## wet-etch step in which aqueous F⁻ together with NH4⁺ breaks the Ge-Si bond of Ge(OH)3-SiH3 (cluster model for SiGe), 3 additional explicit water molecules, 1 M preassociated etchant, alternative associative pathway, not the lowest path found
ωB97M-V/C-PCM//B3LYP-D4 results
remark: this method missed its lab check; ωB97M-V's barriers for Ge and SiGe are far above those from measured etch rates
free energy of activation ΔG_act (25 °C, max. rise from reactants or any prior minimum): 141.6 kJ mol⁻¹

## cubic W in Pm-3n, Ag diffusing interstitially
RPBE on r2SCAN geometries results
remark: the same calculation in r2SCAN missed its lab check
E_saddle,max − E_sub: 7.44 eV

## monoclinic ordered Sc0.125Al0.875N in Cm, K-for-Sc substitution (K_Sc), alloy with ordered site occupancies
hybrid DFT (HSE06) results
d_NN(K–N) at q = -1: 2.26 Å
K off-site displacement, q = -1: 0.26 Å
d_NN(K–N) at q = -2: 2.33 Å
K off-site displacement, q = -2: 0.22 Å

## gaseous TiC20H40O5, the monomer of Ti2(thd)2(OiPr)6, from the crystal with space group P-1, 1 formula unit per primitive cell, hypothetical packing copied from the Hf analogue, an ordered model of a disordered crystal
rev-vdW-DF2 results
dipole moment: 3.26 D
lowest ω_harm: 11 1/cm

## interstitial H near the GeO2/Ge(001) interface, 0.1 Å into the Ge from interface 2, bonded to 1 O at charge +1, bonded to 1 O at charge -1
hybrid DFT (HSE06) results
remark: one site in one model; the H stays a proton, with its electrons on the stack's own atoms; this method missed its lab check; includes rebonding
ΔQ between the relaxed geometries of charge states +1 and -1: 14.7 amu^½ Å

## fluorinated rutile SnO2(110), with 9.3 F per nm², reaction Sn* + 4 F* + 3 SiI4(g) → Sn vacancy + SnFI3(g) + 3 SiFI3(g) at a top Sn atom (originally bonded to 5 O and 1 F), 1.29 nm² cell
ωB97M-V//r2SCAN+rVV10 results
remark: r2SCAN+rVV10 missed its lab check on which materials etch; sensitive to the slab's thickness
overall reaction energy per atom removed: 2.26 eV

## cluster of 4 niobium atoms on the otherwise adsorbate-free (110) face of rutile TiO2, lowest-energy isomer identified, without surface reaction
rev-vdW-DF2 results
remark: the same calculation in r2SCAN+rVV10 missed its lab check; rests on an intact structure that is metastable against reacting with the surface; the program warned about an electronic state; a cluster changed between flat and heaped in this method; depends on the slab's thickness
cohesive energy per atom of the adsorbed cluster, including its bonding to the surface, vs. free atoms (positive = bound): 6.12 eV

## bare Ir(111), ordered monolayer of the carboxylic acid C5H10O2 (R-COOH → RCOO* + ½ H2, R = butyl), 5.24 molecules per nm², 1 per cell
rev-vdW-DF2 results
remark: this kind of calculation missed its lab check; such tilts were far too large
θ_tilt of the chains (vs surface normal): 31 °

## cubic Y2O3, pair made of a Si-for-Y substitution and a Ge-for-Y substitution (Si_Y–Ge_Y), ground-state configuration in each charge state
DFT (r2SCAN) results
remark: its two charges lie on unlike sites or axes; not checked against measurements
transition level ε(0/+2) measured from the VBM: 2.56 eV
pressure dependence of the (+2/0) level above E_V, d(E_T − E_V)/dP: 44 meV/GPa
linear pressure coefficient of E_CBM − ε(+2/0): -17 meV/GPa

## Cl occupying the oxygen site in amorphous 2:1:1 In-Ga-Zn oxide, at an O site with original In–O bond lengths of 2.02, 2.06 and 2.12 Å
DFT (r2SCAN) results
remark: a learned potential made the glass; not checked against measurements; one site in one model
Fermi level, counted upwards from the conduction band minimum, at which the ion takes two electrons and parts into a neutral O vacancy and a distant ion (charge +1): 0.43 eV

## beta-Ga2O3 in C2/m, Ir on Ga's site, charge +2, spin 1, on the Ga site with 6 O at a mean 2.00 Å, about Cs symmetry, nucleus: Ga with 4 O at 1.81 to 1.94 Å, 3.39 Å from the atom with the most spin
DD-PBE0 on HSE06 geometries results
C_Q(⁶⁹Ga): 31.4 MHz
N↑ − N↓ in the atom's Voronoi cell: 0.005 electrons

## hydroxylated wurtzite ZnO(0001), with 5.6 bridging OH per nm², ordered monolayer of the silanetriol C10H7F17O3Si (O-H* + R-Si(OH)3 → O-Si(OH)2R* + H2O, R = 1H,1H,2H,2H-perfluorodecyl), surface density 2.77 molecules per nm², 1 in each cell
BEEF-vdW on rev-vdW-DF2 geometries results
remark: not checked against measurements; the polar slab has an unscreened field; the silanes aren't cross-linked; protons moved, so the layer isn't quite the equation's product; includes a rearrangement of the surface
energy change per molecule on reaction of the gas with the uncoated surface (negative if energy is released): -2.34 eV

## polar orthorhombic HfO2 in Pca21, pair made of a Ti-for-Hf substitution and a Mg-for-Hf substitution (Ti_Hf–Mg_Hf), charge -1, spin 1/2, about C1 symmetry, nucleus: Mg with 7 O at 2.08 to 2.46 Å, part of the defect, 2.08 Å from the atom with the most spin
hybrid DFT (HSE06) results
remark: this charge is never the stable one; the electron may be partly the host's own; the isotropic part lacks core polarization
²⁵Mg isotropic hyperfine coupling constant: 2.93 MHz
anisotropic ²⁵Mg hyperfine coupling constant b (A∥ = a + 2b): -0.25 MHz

## first transition state in the aqueous cleavage of the Si-Si bond of SiH(SiH3)(OH)-SiH3 (a cluster model of silicon) by water (helped by NH3), 3 further explicit waters, etchant at 1 mol/L, associative path; at this point: Si-O forms and H transfer
ωB97M-V/SMD//B3LYP-D4 results
Wiberg bond index of the Si–Si bond to the leaving group: 0.97
intrinsic atomic orbital partial charge on the central silicon atom: 0.67 e
intrinsic atomic orbital (IAO) charge of the departing silicon: 0.37 e
Wiberg index for the partially formed Si-O bond: 0.20

## gaseous ZnEt(SiMe3), name: ethyl(trimethylsilyl)zinc
G0W0@ωB97X-D3(BJ)//ωB97X-D3(BJ) results
ionisation energy of occupied level 1, counted from the highest, degenerate levels grouped: 8.2 eV

## bilayer of ZrSSe (S-Zr-Se from the bottom) on PtSe2 in AbC AcB stacking, sites labeled bottom to top, uppercase for anions and lowercase for cations, strained to the same lattice parameter
DFT (LDA) results
remark: not checked against measurements
valence band edge referenced to the upper vacuum level: -5.752 eV
CBM energy referenced to the top-surface vacuum level: -5.492 eV

## vanadium at the [1-10] tilt Σ3 (111) symmetric coincidence-site-lattice grain boundary in BCC Mo, area per solute atom of 0.69 nm²
DFT (r2SCAN) results
remark: not checked against measurements
solute segregation energy at the fracture surface, lowest-energy site of both surfaces, relative to a substitutional site in bulk Mo (negative means attraction to the surface): 0.00 eV

## cubic AuAl2 in Fm-3m, suspended (111)-oriented film, 3.12 nm in thickness,, 27-atomic-layer slab, Al-terminated on both sides, unrelaxed spacing of 0.87 Å to the subsurface Au layer
PBEsol on rescaled r2SCAN geometries results
density of states at the Fermi level: 0.544 states/(eV atom)

## a shorted capacitor of polar (Pca21) ZrO2 (001) between Ti-ended TiC(111) electrodes, 8 cation planes thick, rock-salt TiC strained to fit the film, abrupt single-domain model, polarization counted from cubic fluorite
LDA on r2SCAN+rVV10 geometries results
remark: the same calculation in r2SCAN+rVV10 missed its lab check; includes any change in the interface's bonding
switching-induced shift of the electron injection barrier (P away from minus toward the electrode): 0.11 eV

## zinc-blende Ge0.5Si0.5, N interstitial (N_i), ordered model, q = +1, without phonon-carrier scattering
r2SCAN + T-matrix and Boltzmann transport results
remark: this method missed its lab check on dopants that give free carriers; rough, as its electronic state depends on the k-points; the real, disordered material conducts heat much less well
κ_ph (T = 300 K, n_def = 1 × 10¹⁷ cm⁻³): 126 W m⁻¹ K⁻¹
phonon thermal conductivity at 300 K and a defect density of 1 × 10¹⁸ cm⁻³: 116 W m⁻¹ K⁻¹
κ_L at 300 K with 1 × 10¹⁹ defects/cm³: 87.7 W m⁻¹ K⁻¹
lattice thermal conductivity at 300 K for a defect concentration of 1 × 10²⁰ cm⁻³: 40.5 W m⁻¹ K⁻¹
phonon thermal conductivity at 300 K and a defect density of 1 × 10²¹ cm⁻³: 14.2 W m⁻¹ K⁻¹

## the aqueous oxidation of the Si-H bond of SiH(SiH3)F-H (a cluster model of silicon) by HO2⁻, 3 further explicit waters, etchant at 1 mol/L, multistep oxidation
r2SCAN-D4/SMD//B3LYP-D4 results
remark: this method missed its lab check
Gibbs free energy change for forming the intermediate adduct from the separated reactants at 25 °C: -31.5 kJ mol⁻¹
Gibbs free energy of TS2 (H–O formation, Si–H and O–O cleavage, H transfer) relative to the separated reactants at 25 °C: -13.5 kJ mol⁻¹
Gibbs free energy change from the separated reactants to the product complex at 25 °C: -454.8 kJ mol⁻¹

## cubic ZnTe in F-43m, Sb-for-Zn substitution (Sb_Zn), total magnetization (μB): 1 for q = 0, 0 for q = -1
HISS results
remark: one vibration describes it poorly; such values missed their lab check
Huang–Rhys S of the final charge state 0 after a vertical transition at the geometry of charge state -1: 56
energy of the effective phonon mode at charge 0, 1D configuration coordinate for the 0/-1 transition: 14 meV
Huang–Rhys S of the final charge state -1 after a vertical transition at the geometry of charge state 0: 32
energy of the effective phonon mode at charge -1, 1D configuration coordinate for the 0/-1 transition: 14 meV
emission bandwidth at 0 K for electron capture by a center of charge 0: 0.08 eV
emission bandwidth at 0 K for hole capture by a center of charge -1: 0.11 eV

## CuAl2 in I4/mcm, K on Cu's site
DFT (r2SCAN) results
atomic magnetic moment of potassium: 0 Bohr magnetons
defect relaxation volume: 32.6 Å^3
minimum K-Cu distance: 2.61 Å
minimum K-Al distance: 2.72 Å

## rutile GeO2 (P42/mnm) with a 4.17% Ta fraction on the Ge sublattice (1.5×10²¹ cm⁻³), periodically repeated neutral dopants, lattice constants fixed at the undoped r2SCAN values, no SOC
TASK on r2SCAN geometries results
remark: the same calculation in HSE06 missed its lab check; other states lie between the host-like edges
calculated doped-minus-undoped band gap difference using the host-like band edges: 0.216 eV

## Si_3≡Si• + O near the interface of SiO2 on Si(001), with the SiO2 nitrided, Si side of interface 1, d = 1.4 Å
DFT (r2SCAN) results
remark: one site in one model; one charge is only metastable; a lower structure may be missing; the passivant also bonds to other atoms; the defect moves or rebonds away from this site; the same calculation in HSE06 missed its lab check
trap energy E_T − E_V for the 0/-1 transition, referenced to the Si valence band: -0.71 eV

## Mg-substituted 4H-SiC (P63mc, dopant concentration 7.6×10²⁰ cm⁻³, 1.56% of C positions), q = 0 dopants repeated periodically, hexagonal site bonded to 4 Si, r2SCAN lattice constants of the undoped host, Cₛ site symmetry, spin-orbit omitted
DFT (r2SCAN) results
remark: not checked against measurements; another form is close in energy, and other methods may prefer it
calculated mean energy of the third-lowest minority-spin impurity band in the gap (above the valence band edge): 2.62 eV
calculated bottom of the third-lowest minority-spin impurity band in the gap (above the valence band edge): 2.48 eV
calculated top of the third-lowest minority-spin impurity band in the gap (above the valence band edge): 2.81 eV
filling of the third-lowest minority-spin impurity band in the gap: 0.0 %
share on Mg of the third-lowest minority-spin impurity band in the gap: 8 %
share on Mg's neighbors of the third-lowest minority-spin impurity band in the gap: 41 %

## tetragonal ordered Ga0.5Al0.5Sb in P-4m2, C-for-Al substitution (C_Al), alloy with ordered site occupancies
hybrid DFT (HSE06) results
remark: this method missed its lab check
most positive thermodynamically stable charge state: 1 e

## β-Si3N4(0001) with 6.0 × 10¹⁴ Si-H and 6.0 × 10¹⁴ NH cm⁻², etch step (*N)2(*NH)SiH + HF(g) → (*N)2(*NH)SiF + H2(g) (HF replacing H), A_cell = 1.50 nm²
rev-vdW-DF2//r2SCAN+rVV10 results
remark: r2SCAN+rVV10 missed its lab check on barriers
intrinsic activation barrier (referenced to the adsorbed reactants): 1.56 eV
relative TS energy (separated reactants = 0): 1.08 eV
reverse barrier from the adsorbed products: 2.64 eV

## a-InGaZnO (In:Ga:Zn = 2:1:3), O atom (bonded to 1 In and 2 Zn; to 1 In, 1 Ga and 2 Zn without the defect; 3.53 Å from the defect) at an O vacancy holding one H (charge -1; as H on metal; the missing O was bonded to 2 In and 1 Ga; nearest metals In at 1.9 Å, Ga at 1.9 Å, In at 2.4 Å, Zn at 2.6 Å and Zn at 3.3 Å)
HSE06 on r2SCAN geometries results
remark: such values missed their lab check; a learned potential made the glass; it may ionize in a larger cell; metals trap two of the electrons, and in HSE06 such forms are almost never as stable as charge +1
¹⁷O quadrupolar coupling constant C_Q: -4.70 MHz

## chlorine transfer to the surface (SiH2Cl2* → SiH2Cl* + Cl*) on Si-terminated C54-TiSi2(111) with an initial F adatom density of 15.4 nm⁻², slab cell with a surface area of 1.36 nm²
harmonic transition-state theory on r2SCAN+rVV10//rev-vdW-DF2 results
remark: the same calculation in rev-vdW-DF2 missed its lab check on clean surfaces' barriers; the surface itself rearranges; the layer rearranges into a lower form than its reference; the layer has a lower arrangement that the search missed; counts from the reactant's rearranged layer; may include a further rebuilding of the surface
log10 k_fwd (s⁻¹) at 200 °C: -5.8
log10 k_fwd (s⁻¹) at 300 °C: -2.8
log10 k_fwd (s⁻¹) at 400 °C: -0.8

## bare 4H polytype SiC(11-20), etch step CH2F2(g) → CH2 (on 1 Si) + 2 F (each on 1 Si) (CH2F2 breaking its C-F bond), 1.07 nm² slab cell
RPBE//r2SCAN+rVV10 results
remark: not checked against measurements; its electronic state is in doubt
product energy with respect to the separated reactants: -2.30 eV

## indium zinc oxide (amorphous, 5 In per 1 Zn), O atom (bonded to 2 In and 1 Zn; to 3 In and 1 Zn without the defect; 2.73 Å from the defect) at an O vacancy (charge +2; the missing O was bonded to 4 In; nearest metals In at 2.0 Å, In at 2.5 Å, In at 2.9 Å, In at 3.0 Å and Zn at 3.2 Å)
LAK on r2SCAN geometries results
remark: such values missed their lab check; a learned potential made the glass; includes a lasting rearrangement of the glass
¹⁷O quadrupolar coupling constant C_Q: 3.21 MHz